First-principles data

| crystal | space group | theory | mean atomic volume [Å3/atom] |
|---|---|---|---|
| monoclinic Pb4SSe2Te | Cm | PBEsol | 28.9 |